DFT results

amorphous SiO2 with 4.1 F atoms/nm², C atom (bonded to 2 H, N and C; C-N 1.51 Å, C-C 1.52 Å) of intact adsorbed Hf(NEt2)4, adsorption density 0.69 nm⁻²; PBEsol ΔSCF on r²SCAN+rVV10 geometries (remark: not checked against measurements; one small patch, and a learned potential made the glass; the surface is metastable, as it has a lower form); core-level C 1s binding-energy shift (relative to C bonded to 2 H, N and C in gaseous Hf(NEt2)4, a mean over 8 such atoms): 1.01 eV